Computed values

[r2SCAN+D4] monoclinic InSb3S6 (Cm), neutral vacancy on the S sublattice (V(S)) (site 2 of 6), cell size N_atoms = 30: calculated gap between filled and empty levels = 0.109 eV
[HSEsol] monoclinic Pb2SnSe3 (P2/m), neutral vacancy on the Se sublattice (V(Se)) (site 4 of 4), cell size N_atoms = 24: calculated gap between filled and empty levels = 0.000 eV
[PBE0+D3(BJ)] cubic CaTiO3 (Pm-3m), neutral Ti-on-Ca antisite, 40-atom cell: calculated gap between filled and empty levels = 2.099 eV, largest spin moment on one atom = 1.680 μB
[HSE06@PBE] CaH4CdO4, neutral vacancy on the H sublattice (V(H)) (site 1 of 2) in a sheet, cell size N_atoms = 20: calculated gap between filled and empty levels = 2.339 eV, net spin moment of the cell = 1 μB, largest spin moment on one atom = 0.455 μB
[PBE] trigonal HfTiS3Se (P3m1), neutral vacancy on the Se sublattice (V(Se)), cell size N_atoms = 24 (remark: doubtful: the moment doesn't fit the electron count, so bands are partly filled on this k-mesh): calculated gap between filled and empty levels = 0.000 eV
[PBE+D3(BJ)] hexagonal ordered Hg0.5Cd0.5S (P63mc), Te substitutional on S (Te(S)) (next to 3 Cd and 1 Hg), substitution level 1/16: calculated gap between filled and empty levels = 0.094 eV
[PBEsol] trigonal TiSn2S3Se3 (P3m1): calculated gap between filled and empty levels = 0.142 eV
[LDA] monoclinic nickel thiogallate (C2/m), neutral vacancy on the Ga sublattice (V(Ga)), cell size N_atoms = 28: calculated gap between filled and empty levels = 0.035 eV
[PBEsol] tetragonal barium calcium tungsten oxide (I4/m), neutral vacancy on the O sublattice (V(O)) (6-fold site), cell size N_atoms = 30: calculated gap between filled and empty levels = 0.000 eV
[PBE] manganese thiophosphate, neutral P on the Mn site (P(Mn)) in a sheet, cell size N_atoms = 30 (remark: not the ground state): calculated gap between filled and empty levels = 0.000 eV
[HSE06@PBE] Li3NbS4 (P-43m), Ga substituting for Li, 4.17% Ga: calculated gap between filled and empty levels = 2.107 eV
[GFN1-xTB (tight binding)] 2H-tungsten(IV) selenide (P63/mmc), neutral vacancy on the Se sublattice (V(Se)), biaxially strained by +0.8% in the (0001) plane, cell of 24 atoms: calculated gap between filled and empty levels = 0.147 eV
[PBEsol] HfZrO3Te, neutral vacancy on the Hf sublattice (V(Hf)) in a sheet, cell size N_atoms = 24: calculated gap between filled and empty levels = 0.000 eV
[r²SCAN] K3AuGe4 (Pmmn), neutral Ge vacancy (site 2 of 2), 32-atom cell: calculated gap between filled and empty levels = 0.320 eV
[PBE] trigonal Ga2BAs3 (P3m1), neutral native B interstitial (B(i)), cell size N_atoms = 24: calculated gap between filled and empty levels = 0.000 eV
[r2SCAN+D3(BJ)-ATM] monoclinic Mg2Zn2SiGeS8 (C2/m), In substitutional on Zn (In(Zn)), substitution level 1/4: calculated gap between filled and empty levels = 0.000 eV